{"formula": "Cl_O defect in a-In-Ga-Zn-O with a cation ratio of In:Ga:Zn = 1:1:2", "case": "at an O site originally bonded to Zn at 1.93 Å, Zn at 2.01 Å, In at 2.08 Å, Zn at 2.11 Å", "xc": "DD-PBE0", "remark": "a learned potential made the glass; not checked against measurements; one site in one model; includes a lasting rearrangement of the glass", "Fermi level, counted upwards from the conduction band minimum, at which the ion takes two electrons and parts into a neutral O vacancy and a distant ion (charge +1) [eV]": -0.05}
{"formula": "O-site Cl dopant in low-density a-InGaZnO4 (4.75 g/cc)", "case": "at an O site originally bonded to Zn at 1.95 Å, Zn at 2.00 Å, Zn at 2.05 Å, In at 2.06 Å", "xc": "HISS", "remark": "a learned potential made the glass; not checked against measurements; one site in one model; includes a lasting rearrangement of the glass", "Fermi level, counted upwards from the conduction band minimum, at which the ion takes two electrons and parts into a neutral O vacancy and a distant ion (charge +1) [eV]": -0.02}
{"formula": "chlorine incorporated in place of oxygen in the amorphous Ga2O3 network", "case": "at an O site originally bonded to Ga at 1.81 Å, Ga at 1.87 Å, Ga at 1.92 Å", "xc": "HISS", "remark": "a learned potential made the glass; not checked against measurements; one site in one model", "Fermi level, counted upwards from the conduction band minimum, at which the ion takes two electrons and parts into a neutral O vacancy and a distant ion (charge +1) [eV]": -0.97}
{"formula": "substitutional F on the O site in amorphous Ga-Zn-O (Ga:Zn = 1:2)", "case": "at an O site originally bonded to Ga at 1.86 Å, Ga at 1.88 Å, Zn at 1.96 Å", "xc": "r2SCAN", "remark": "a learned potential made the glass; not checked against measurements; one site in one model", "Fermi level, counted upwards from the conduction band minimum, at which the ion takes two electrons and parts into a neutral O vacancy and a distant ion (charge +1) [eV]": 0.44}
{"formula": "Cl on O's site in amorphous In-Ga-Zn oxide (In:Ga:Zn = 5:1:6)", "case": "at an O site originally bonded to Ga at 1.82 Å, In at 2.13 Å, In at 2.19 Å", "xc": "r2SCAN", "remark": "a learned potential made the glass; not checked against measurements; one site in one model", "Fermi level, counted upwards from the conduction band minimum, at which the ion takes two electrons and parts into a neutral O vacancy and a distant ion (charge +1) [eV]": 0.82}
{"formula": "F_O defect in a-In-Ga-Zn-O with a cation ratio of In:Ga:Zn = 3:2:1", "case": "at an O site originally bonded to Ga at 1.88 Å, Zn at 2.15 Å, In at 2.17 Å, Ga at 2.25 Å", "xc": "r2SCAN", "remark": "a learned potential made the glass; not checked against measurements; one site in one model", "Fermi level, counted upwards from the conduction band minimum, at which the ion takes two electrons and parts into a neutral O vacancy and a distant ion (charge +1) [eV]": 0.56}
{"formula": "substitutional F on the O site in amorphous In-Zn-O (In:Zn = 1:5)", "case": "at an O site originally bonded to Zn at 1.95 Å, Zn at 1.96 Å, Zn at 1.96 Å, Zn at 2.01 Å", "xc": "HSE06", "remark": "a learned potential made the glass; not checked against measurements; one site in one model", "Fermi level, counted upwards from the conduction band minimum, at which the ion takes two electrons and parts into a neutral O vacancy and a distant ion (charge +1) [eV]": 0.61}
{"formula": "Cl_O defect in a-In-Ga-Zn-O with a cation ratio of In:Ga:Zn = 1:4:1", "case": "at an O site originally bonded to Ga at 1.83 Å, Ga at 1.87 Å, In at 2.25 Å", "xc": "r2SCAN", "remark": "a learned potential made the glass; not checked against measurements; one site in one model", "Fermi level, counted upwards from the conduction band minimum, at which the ion takes two electrons and parts into a neutral O vacancy and a distant ion (charge +1) [eV]": 0.35}